- amorphous In-Ga-Zn oxide (In:Ga:Zn = 4:1:1), In atom (bonded to 4 O; 1.74 Å from the defect) at an O vacancy with one H 3.7 Å away (charge -1; as H on metal; the missing O was bonded to 4 In; the metals nearest to the vacant site are Ga at 1.7 Å, In at 1.7 Å, In at 1.8 Å, In at 3.2 Å and Zn at 3.6 Å): HSE06 on r²SCAN geometries (remark: such values missed their lab check, which had only other elements; a learned potential made the glass; it may ionize in a larger cell; metals trap two of the electrons, and in HSE06 such forms are almost never as stable as charge +1) nuclear quadrupole interaction constant C_Q(¹¹⁵In) -148 MHz
- SiH3SiH2SiH2 adsorbed on Si-terminated MnP-type RhSi(011) (axes b < a < c) precovered with 4.4 CH2CHCH2 per nm², surface cell area 1.58 nm²: RPBE//rev-vdW-DF2 (remark: the same calculation in rev-vdW-DF2 missed its lab check on clean surfaces; a bond is so stretched that an adsorbate may be little more than its pieces; the layer rearranges into a higher form than its reference, and a lower one may exist) formation energy with SiH4(g) and H2(g) as reference states 0.50 eV, weakening of adsorption relative to the clean surface (positive if weaker) 0.97 eV
- surface formed when 6.3 Br atoms per nm² are added to clean Ge(100) with p(2×2) dimer buckling, recoil ejection of GeBr from the surface, 7.012 eV of recoil energy imparted along the outward normal to the entire GeBr moiety, attached via 3 Ge–Ge bonds with its Ge lying 2.18 Å beneath the topmost atom, 1.28 nm² simulation cell, 0 K, single run: r²SCAN molecular dynamics maximum displacement magnitude among slab atoms when the GeBr has just cleared the surface 0.88 Å
- rhombohedral LaAlO3 (space group R-3c), vacancy of O, net spin 1 μB at charge +1 and 0 μB at charge 0: r²SCAN + one-dimensional multiphonon theory with HSE06 coupling (remark: such values missed their lab check badly, and real capture can be far faster) σ_n (direct multiphonon, 300 K, q = +1) 6.7e-14 cm²